First-principles data

skutterudite LaRu<sub>4</sub>As<sub>12</sub>, 99Ru Mössbauer spectrum
functional: DFT (r2SCAN)
Ru Mössbauer shift δ (w.r.t. Ru metal): -0.38 mm/s
electric quadrupole interaction parameter eQV_zz for ruthenium: 0.46 mm/s
V<sub>zz</sub>(Ru): 6.00 ×10²¹ V/m²
Ru quadrupolar asymmetry parameter η<sub>Q</sub>: 0.00

Ra<sub>2</sub>CaRuO<sub>6</sub> (Fm-3m), 99Ru Mössbauer spectrum
functional: DFT (r2SCAN)
Ru Mössbauer shift δ (w.r.t. Ru metal): 0.31 mm/s
electric quadrupole interaction parameter eQV_zz for ruthenium: -0.49 mm/s
V<sub>zz</sub>(Ru): -6.38 ×10²¹ V/m²
Ru quadrupolar asymmetry parameter η<sub>Q</sub>: 0.00

CoRuRh2 (P4/mmm), 99Ru Mössbauer spectrum
functional: DFT (r2SCAN)
Ru Mössbauer shift δ (w.r.t. Ru metal): -0.03 mm/s
electric quadrupole interaction parameter eQV_zz for ruthenium: -0.15 mm/s
V<sub>zz</sub>(Ru): -1.92 ×10²¹ V/m²
Ru quadrupolar asymmetry parameter η<sub>Q</sub>: 0.00

RuPd<sub>4</sub> (I4/m), 99Ru Mössbauer spectrum
functional: DFT (r2SCAN)
Ru Mössbauer shift δ (w.r.t. Ru metal): -0.28 mm/s
electric quadrupole interaction parameter eQV_zz for ruthenium: -0.05 mm/s
V<sub>zz</sub>(Ru): -0.66 ×10²¹ V/m²
Ru quadrupolar asymmetry parameter η<sub>Q</sub>: 0.05

La<sub>4</sub>RuGa<sub>3</sub> (Pmm2), 99Ru Mössbauer spectrum
functional: DFT (r2SCAN)
Ru Mössbauer shift δ (w.r.t. Ru metal): -0.34 mm/s
electric quadrupole interaction parameter eQV_zz for ruthenium: -0.63 mm/s
V<sub>zz</sub>(Ru): -8.18 ×10²¹ V/m²
Ru quadrupolar asymmetry parameter η<sub>Q</sub>: 0.74

RuSi (ruthenium monosilicide) (Immm), 99Ru Mössbauer spectrum
functional: DFT (r2SCAN)
Ru Mössbauer shift δ (w.r.t. Ru metal): -0.47 mm/s
electric quadrupole interaction parameter eQV_zz for ruthenium: -0.76 mm/s
V<sub>zz</sub>(Ru): -9.75 ×10²¹ V/m²
Ru quadrupolar asymmetry parameter η<sub>Q</sub>: 0.52

cubic perovskite BaRuO3 (Pm-3m), 99Ru Mössbauer spectrum
functional: DFT (r2SCAN)
Ru Mössbauer shift δ (w.r.t. Ru metal): -0.41 mm/s

Sc<sub>3</sub>RuIn<sub>3</sub>Si<sub>2</sub> (P-62m), 99Ru Mössbauer spectrum
functional: DFT (r2SCAN)
Ru Mössbauer shift δ (w.r.t. Ru metal): -0.43 mm/s
electric quadrupole interaction parameter eQV_zz for ruthenium: 0.35 mm/s
V<sub>zz</sub>(Ru): 4.56 ×10²¹ V/m²
Ru quadrupolar asymmetry parameter η<sub>Q</sub>: 0.00

Ni<sub>5</sub>RuAl<sub>6</sub> (Cmmm), 99Ru Mössbauer spectrum
functional: DFT (r2SCAN)
Ru Mössbauer shift δ (w.r.t. Ru metal): -0.30 mm/s
electric quadrupole interaction parameter eQV_zz for ruthenium: -0.12 mm/s
V<sub>zz</sub>(Ru): -1.52 ×10²¹ V/m²
Ru quadrupolar asymmetry parameter η<sub>Q</sub>: 0.42

SrRuF6 (R-3m), Mössbauer signal from 99Ru nuclei
functional: DFT (r2SCAN)
Ru Mössbauer shift δ (w.r.t. Ru metal): -0.31 mm/s
electric quadrupole interaction parameter eQV_zz for ruthenium: 1.93 mm/s
V<sub>zz</sub>(Ru): 25.0 ×10²¹ V/m²
Ru quadrupolar asymmetry parameter η<sub>Q</sub>: 0.33

NiRu<sub>2</sub> (Cmcm), 99Ru Mössbauer spectrum
functional: DFT (r2SCAN)
Ru Mössbauer shift δ (w.r.t. Ru metal): 0.03 mm/s
electric quadrupole interaction parameter eQV_zz for ruthenium: 0.15 mm/s
V<sub>zz</sub>(Ru): 1.98 ×10²¹ V/m²
Ru quadrupolar asymmetry parameter η<sub>Q</sub>: 0.18

NbMnRuGe (F-43m), 99Ru Mössbauer spectrum
functional: DFT (r2SCAN)
Ru Mössbauer shift δ (w.r.t. Ru metal): -0.35 mm/s
electric quadrupole interaction parameter eQV_zz for ruthenium: 0.00 mm/s

BaRuIn<sub>4</sub> (Pmma), 99Ru Mössbauer spectrum
functional: DFT (r2SCAN)
Ru Mössbauer shift δ (w.r.t. Ru metal): -0.57 mm/s
electric quadrupole interaction parameter eQV_zz for ruthenium: 0.13 mm/s
V<sub>zz</sub>(Ru): 1.73 ×10²¹ V/m²
Ru quadrupolar asymmetry parameter η<sub>Q</sub>: 0.67

Y<sub>2</sub>RuRh<sub>3</sub>Si<sub>4</sub> (P-4m2), 99Ru Mössbauer spectrum
functional: DFT (r2SCAN)
Ru Mössbauer shift δ (w.r.t. Ru metal): -0.29 mm/s
electric quadrupole interaction parameter eQV_zz for ruthenium: 0.14 mm/s
V<sub>zz</sub>(Ru): 1.79 ×10²¹ V/m²
Ru quadrupolar asymmetry parameter η<sub>Q</sub>: 0.00

NaTlRuF6 (P312), 99Ru Mössbauer spectrum
functional: DFT (r2SCAN)
Ru Mössbauer shift δ (w.r.t. Ru metal): -0.34 mm/s
electric quadrupole interaction parameter eQV_zz for ruthenium: 1.95 mm/s
V<sub>zz</sub>(Ru): 25.1 ×10²¹ V/m²
Ru quadrupolar asymmetry parameter η<sub>Q</sub>: 0.08

VMnRu<sub>2</sub> (P4/mmm), 99Ru Mössbauer spectrum
functional: DFT (r2SCAN)
Ru Mössbauer shift δ (w.r.t. Ru metal): -0.04 mm/s
electric quadrupole interaction parameter eQV_zz for ruthenium: -0.18 mm/s
V<sub>zz</sub>(Ru): -2.31 ×10²¹ V/m²
Ru quadrupolar asymmetry parameter η<sub>Q</sub>: 0.42

Sc<sub>2</sub>CrRu<sub>3</sub> (P6<sub>3</sub>/mmc), 99Ru Mössbauer spectrum
functional: DFT (r2SCAN)
Ru Mössbauer shift δ (w.r.t. Ru metal): 0.23 mm/s
electric quadrupole interaction parameter eQV_zz for ruthenium: 0.21 mm/s
V<sub>zz</sub>(Ru): 2.69 ×10²¹ V/m²
Ru quadrupolar asymmetry parameter η<sub>Q</sub>: 0.29

Sc2RuPdC (P4/mmm), Mössbauer signal from 99Ru nuclei
functional: DFT (r2SCAN)
Ru Mössbauer shift δ (w.r.t. Ru metal): -0.05 mm/s
electric quadrupole interaction parameter eQV_zz for ruthenium: -1.87 mm/s
V<sub>zz</sub>(Ru): -24.2 ×10²¹ V/m²
Ru quadrupolar asymmetry parameter η<sub>Q</sub>: 0.00

Y<sub>3</sub>RuIr<sub>2</sub> (P-3m1), 99Ru Mössbauer spectrum
functional: DFT (r2SCAN)
Ru Mössbauer shift δ (w.r.t. Ru metal): -0.30 mm/s
electric quadrupole interaction parameter eQV_zz for ruthenium: -0.01 mm/s
V<sub>zz</sub>(Ru): -0.07 ×10²¹ V/m²
Ru quadrupolar asymmetry parameter η<sub>Q</sub>: 0.00

CaRuAsF (P4/nmm), 99Ru Mössbauer spectrum
functional: DFT (r2SCAN)
Ru Mössbauer shift δ (w.r.t. Ru metal): -0.48 mm/s
electric quadrupole interaction parameter eQV_zz for ruthenium: 0.36 mm/s
V<sub>zz</sub>(Ru): 4.70 ×10²¹ V/m²
Ru quadrupolar asymmetry parameter η<sub>Q</sub>: 0.00

LaMg2Ru (Cmcm), 99Ru Mössbauer spectrum
functional: DFT (r2SCAN)
Ru Mössbauer shift δ (w.r.t. Ru metal): -0.23 mm/s
electric quadrupole interaction parameter eQV_zz for ruthenium: 0.88 mm/s
V<sub>zz</sub>(Ru): 11.3 ×10²¹ V/m²
Ru quadrupolar asymmetry parameter η<sub>Q</sub>: 0.08

VMn<sub>2</sub>Ru (F-43m), 99Ru Mössbauer spectrum
functional: DFT (r2SCAN)
Ru Mössbauer shift δ (w.r.t. Ru metal): 0.04 mm/s
electric quadrupole interaction parameter eQV_zz for ruthenium: 0.00 mm/s

SrLaMg<sub>2</sub>Ru (P4/mmm), 99Ru Mössbauer spectrum
functional: DFT (r2SCAN)
Ru Mössbauer shift δ (w.r.t. Ru metal): -0.26 mm/s
electric quadrupole interaction parameter eQV_zz for ruthenium: 1.22 mm/s
V<sub>zz</sub>(Ru): 15.8 ×10²¹ V/m²
Ru quadrupolar asymmetry parameter η<sub>Q</sub>: 0.00

RuPdZnAl (F-43m), 99Ru Mössbauer spectrum
functional: DFT (r2SCAN)
Ru Mössbauer shift δ (w.r.t. Ru metal): -0.61 mm/s
electric quadrupole interaction parameter eQV_zz for ruthenium: 0.00 mm/s

W<sub>2</sub>RuB<sub>2</sub> (P4/mnc), 99Ru Mössbauer spectrum
functional: DFT (r2SCAN)
Ru Mössbauer shift δ (w.r.t. Ru metal): -0.13 mm/s
electric quadrupole interaction parameter eQV_zz for ruthenium: -0.02 mm/s
V<sub>zz</sub>(Ru): -0.31 ×10²¹ V/m²
Ru quadrupolar asymmetry parameter η<sub>Q</sub>: 0.00

NiRuGa<sub>2</sub> (Fm-3m), 99Ru Mössbauer spectrum
functional: DFT (r2SCAN)
Ru Mössbauer shift δ (w.r.t. Ru metal): -0.53 mm/s
electric quadrupole interaction parameter eQV_zz for ruthenium: 0.00 mm/s

KRuAsO<sub>6</sub> (P312), 99Ru Mössbauer spectrum
functional: DFT (r2SCAN)
Ru Mössbauer shift δ (w.r.t. Ru metal): 0.29 mm/s
electric quadrupole interaction parameter eQV_zz for ruthenium: -3.02 mm/s
V<sub>zz</sub>(Ru): -39.0 ×10²¹ V/m²
Ru quadrupolar asymmetry parameter η<sub>Q</sub>: 0.00

LaRuAl<sub>4</sub>Si<sub>2</sub> (P4/mmm), 99Ru Mössbauer spectrum
functional: DFT (r2SCAN)
Ru Mössbauer shift δ (w.r.t. Ru metal): -0.11 mm/s
electric quadrupole interaction parameter eQV_zz for ruthenium: -0.12 mm/s
V<sub>zz</sub>(Ru): -1.55 ×10²¹ V/m²
Ru quadrupolar asymmetry parameter η<sub>Q</sub>: 0.00

inverse Heusler Fe<sub>2</sub>RuSi, 99Ru Mössbauer spectrum
functional: DFT (r2SCAN)
Ru Mössbauer shift δ (w.r.t. Ru metal): -0.27 mm/s
electric quadrupole interaction parameter eQV_zz for ruthenium: 0.00 mm/s

La<sub>2</sub>RuCu<sub>3</sub>Ge<sub>4</sub> (P-4m2), 99Ru Mössbauer spectrum
functional: DFT (r2SCAN)
Ru Mössbauer shift δ (w.r.t. Ru metal): -0.38 mm/s
electric quadrupole interaction parameter eQV_zz for ruthenium: -0.46 mm/s
V<sub>zz</sub>(Ru): -5.96 ×10²¹ V/m²
Ru quadrupolar asymmetry parameter η<sub>Q</sub>: 0.00

ZrRu<sub>2</sub>Si<sub>2</sub> (I4/mmm), 99Ru Mössbauer spectrum
functional: DFT (r2SCAN)
Ru Mössbauer shift δ (w.r.t. Ru metal): -0.25 mm/s
electric quadrupole interaction parameter eQV_zz for ruthenium: 0.44 mm/s
V<sub>zz</sub>(Ru): 5.66 ×10²¹ V/m²
Ru quadrupolar asymmetry parameter η<sub>Q</sub>: 0.00

SrGeRuO<sub>6</sub> (P-31c), 99Ru Mössbauer spectrum
functional: DFT (r2SCAN)
Ru Mössbauer shift δ (w.r.t. Ru metal): 0.31 mm/s
electric quadrupole interaction parameter eQV_zz for ruthenium: -0.90 mm/s
V<sub>zz</sub>(Ru): -11.6 ×10²¹ V/m²
Ru quadrupolar asymmetry parameter η<sub>Q</sub>: 0.13